Computed values

r²SCAN+rVV10 gives 3-hexyne adsorbed on clean Ru(0001) surface (1.01 nm² supercell) a minimum interatomic distance between C of the adsorbed molecule and Ru of the substrate surface of 2.10 Å, a maximum C-C bond elongation in the molecule upon adsorption of 18 % and a net charge of the adsorbed molecule by Bader charge analysis of -0.62 e.